Simulation summary

rev-vdW-DF2 run on solid Hf(C17H33N2Si2)(Me) (C17H33N2Si2 has SMILES CC(C)(C)[N-][Si](C)(C)c1cc[c-]([Si](C)(C)[N-]C(C)(C)C)c1), hypothetical molecular crystal built by substitution into the Zr analogue's structure, P21/c, 4 f.u. per primitive cell (remark: this method missed its lab check on differences between like compounds; this functional's sublimation energies depend on the pseudopotentials) finished: electronic energy change on sublimation (no vibrational terms) = 124.7 kJ/mol, heat of sublimation at 298 K (approximated as static energy − 2RT) = 119.8 kJ/mol, negative of the intermolecular lattice energy = 128.9 kJ/mol, single-molecule energy change on optimisation in vacuo from the solid-state geometry = -4.2 kJ/mol
rev-vdW-DF2 run on CrO2F2(s) → CrO2F2(g), 4-formula-unit primitive cell of the layered P21/c crystal (remark: this method missed its lab check on differences between like compounds; the volume may be wrong, to judge by measurements; the crystal's bond lengths may be wrong, to judge by measurements; this functional's sublimation energies depend on the pseudopotentials) finished: electronic energy change on sublimation (no vibrational terms) = 24.1 kJ/mol, enthalpy of sublimation at 298 K = 19.2 kJ/mol
r2SCAN+rVV10//rev-vdW-DF2 run on sublimation Hf2(hmds)2(NMe2)4Cl2(s) → Hf2(hmds)2(NMe2)4Cl2(g), molecular solid, C2/c, 2 f.u. per primitive cell (remark: the same calculation in rev-vdW-DF2 missed its lab check on differences between like compounds) finished: electronic energy change on sublimation (no vibrational terms) = 172.3 kJ/mol, heat of sublimation at 298 K (approximated as static energy − 2RT) = 167.3 kJ/mol
r2SCAN-D4//rev-vdW-DF2 run on crystalline Mo(C5H5)(CO)3H, molecular solid, P21/c, 4 f.u. per primitive cell (remark: the same calculation in rev-vdW-DF2 missed its lab check on differences between like compounds) finished: electronic energy change on sublimation (no vibrational terms) = 81.2 kJ/mol, enthalpy of sublimation at 298 K = 75.8 kJ/mol, D4 London dispersion contribution to the sublimation energy (no vibrations) = 44.5 kJ/mol
r2SCAN+rVV10//rev-vdW-DF2 run on solid Ti(C14H24N)(C7H7) (C14H24N has SMILES Cc1c(C(C)(C)C)[n-]c(C(C)(C)C)c1C, C7H7 has SMILES C1=CC=C[CH-]C=C1), molecular crystal, space group P212121, 4 formula units per primitive cell, hypothetical packing copied from the Zr analogue (remark: the same calculation in rev-vdW-DF2 missed its lab check on differences between like compounds) finished: electronic energy change on sublimation (no vibrational terms) = 129.4 kJ/mol, heat of sublimation at 298 K (approximated as static energy − 2RT) = 124.4 kJ/mol
rev-vdW-DF2 run on solid Co(nbd)(C5H5), molecular crystal, sp. gr. C2/c, Z_prim = 8, one ordered configuration of the disordered crystal (remark: this method missed its lab check on differences between like compounds; this functional's sublimation energies depend on the pseudopotentials) finished: electronic energy change on sublimation (no vibrational terms) = 88.2 kJ/mol, heat of sublimation at 298 K (approximated as static energy − 2RT) = 83.2 kJ/mol, negative of the intermolecular lattice energy = 88.8 kJ/mol, single-molecule energy change on optimisation in vacuo from the solid-state geometry = -0.6 kJ/mol
r2SCAN+rVV10//rev-vdW-DF2 run on solid Al(C19H36N3)Cl2 (C19H36N3 has SMILES CC(C)N(C(=NC1CCCCC1)[N-]C1CCCCC1)C(C)C), molecular crystal, space group C2/c, 2 formula units per primitive cell (remark: the same calculation in rev-vdW-DF2 missed its lab check on differences between like compounds) finished: electronic energy change on sublimation (no vibrational terms) = 161.1 kJ/mol, heat of sublimation at 298 K (approximated as static energy − 2RT) = 156.1 kJ/mol
r2SCAN+rVV10//rev-vdW-DF2 run on solid Ta(acac)(OEt)4, molecular crystal, space group P21/c, 4 formula units per primitive cell (remark: the same calculation in rev-vdW-DF2 missed its lab check on differences between like compounds) finished: electronic energy change on sublimation (no vibrational terms) = 139.2 kJ/mol, heat of sublimation at 298 K (approximated as static energy − 2RT) = 134.2 kJ/mol
r2SCAN+rVV10//rev-vdW-DF2 run on solid Ga(C3H9Sb)Cl3 (C3H9Sb has SMILES [CH3][Sb]([CH3])[CH3]), molecular crystal, space group Pnma, 4 formula units per primitive cell (remark: the same calculation in rev-vdW-DF2 missed its lab check on differences between like compounds) finished: electronic energy change on sublimation (no vibrational terms) = 127.9 kJ/mol, enthalpy of sublimation at 298 K = 121.8 kJ/mol
r2SCAN+rVV10//rev-vdW-DF2 run on solid Ru(C13H19)2 (C13H19 has SMILES C=C(C)[CH-]C1=CCC2CC1C2(C)C), molecular crystal, space group P21, 2 formula units per primitive cell, hypothetical packing copied from the Fe analogue (remark: the same calculation in rev-vdW-DF2 missed its lab check on differences between like compounds) finished: electronic energy change on sublimation (no vibrational terms) = 140.3 kJ/mol, heat of sublimation at 298 K (approximated as static energy − 2RT) = 135.3 kJ/mol
rev-vdW-DF2 run on solid Ni(C4H11NO)(acac)2 (C4H11NO has SMILES CN(C)CCO), molecular solid, P-1, 2 f.u. per primitive cell (remark: this method missed its lab check on differences between like compounds; this functional's sublimation energies depend on the pseudopotentials) finished: electronic energy change on sublimation (no vibrational terms) = 152.4 kJ/mol, enthalpy of sublimation at 298 K = 147.4 kJ/mol, negative of the intermolecular lattice energy = 180.5 kJ/mol, single-molecule energy change on optimisation in vacuo from the solid-state geometry = -28.1 kJ/mol
r2SCAN+rVV10//rev-vdW-DF2 run on solid Hf(C15H27NSi)(C5H5)(Me) (C15H27NSi has SMILES Cc1c(C)c(C)[c-]([Si](C)(C)[N-]C(C)(C)C)c1C), molecular crystal, space group Pna21, 4 formula units per primitive cell, hypothetical packing copied from the Zr analogue, an ordered model of a disordered crystal (remark: the same calculation in rev-vdW-DF2 missed its lab check on differences between like compounds) finished: electronic energy change on sublimation (no vibrational terms) = 128.3 kJ/mol, heat of sublimation at 298 K (approximated as static energy − 2RT) = 123.3 kJ/mol
rev-vdW-DF2 run on sublimation Y2(C4H14NSi2)6(s) → Y2(C4H14NSi2)6(g) (C4H14NSi2 has SMILES C[SiH](C)[N-][SiH](C)C), molecular solid, P-1, 2 f.u. per primitive cell (remark: this method missed its lab check on differences between like compounds; this functional's sublimation energies depend on the pseudopotentials) finished: electronic energy change on sublimation (no vibrational terms) = 201.0 kJ/mol, enthalpy of sublimation at 298 K = 198.8 kJ/mol, negative of the intermolecular lattice energy = 218.4 kJ/mol, single-molecule energy change on optimisation in vacuo from the solid-state geometry = -17.4 kJ/mol
rev-vdW-DF2 run on the sublimation Al2(C7H10F6NO2)2(Me)4(s) → Al2(C7H10F6NO2)2(Me)4(g) (C7H10F6NO2 has SMILES COCCNCC([O-])(C(F)(F)F)C(F)(F)F), molecular crystal, space group P21/c, 2 formula units per primitive cell, hypothetical packing copied from the In analogue (remark: this method missed its lab check on differences between like compounds; this functional's sublimation energies depend on the pseudopotentials) finished: electronic energy change on sublimation (no vibrational terms) = 157.7 kJ/mol, enthalpy of sublimation at 298 K = 153.0 kJ/mol, negative of the intermolecular lattice energy = 172.7 kJ/mol, single-molecule energy change on optimisation in vacuo from the solid-state geometry = -15.0 kJ/mol
rev-vdW-DF2 run on solid Ga(C5H7O3)3 (C5H7O3 has SMILES COC(=O)C=C(C)[O-]), molecular crystal, space group P-1, 2 formula units per primitive cell, hypothetical packing copied from the Al analogue (remark: this method missed its lab check on differences between like compounds; this functional's sublimation energies depend on the pseudopotentials) finished: electronic energy change on sublimation (no vibrational terms) = 144.3 kJ/mol, heat of sublimation at 298 K (approximated as static energy − 2RT) = 139.4 kJ/mol, negative of the intermolecular lattice energy = 151.0 kJ/mol, single-molecule energy change on optimisation in vacuo from the solid-state geometry = -6.7 kJ/mol
rev-vdW-DF2 run on solid Ga(PMe3)Cl3, hypothetical molecular crystal built by substitution into the Al analogue's structure, P21/m, 2 f.u. per primitive cell (remark: this method missed its lab check on differences between like compounds; this functional's sublimation energies depend on the pseudopotentials) finished: electronic energy change on sublimation (no vibrational terms) = 120.8 kJ/mol, enthalpy of sublimation at 298 K = 116.0 kJ/mol, negative of the intermolecular lattice energy = 139.8 kJ/mol, single-molecule energy change on optimisation in vacuo from the solid-state geometry = -19.0 kJ/mol